Computed values

Compound  Space group  Theory  Result
FeNi3Rh2  C2/m  r²SCAN  site moments (Fe) 3.22 μB; site moments (Rh) 0.68 μB
Co$_8$ZnZr$_3$  R3m, no. 160  r²SCAN  magnetisation 0.67 T; spin polarisation at Fermi level -49 %
Cu$_3$F$_9$Rh  Cc, no. 9  r²SCAN  calculated band gap 0.60 eV
As$_2$SbSr$_2$  P4/mbm, no. 127  r2SCAN+rVV10  electrons per atom (filled shells, As 4p) 4.3; band centre from the Fermi level (filled shells, As 4p) -1.80 eV